DFT results

A nanosheet of PdNa2Cl6 (space group R-3, #148) (layer number N = 1) was studied in TASK, where its ionisation energy equals 8.4 eV.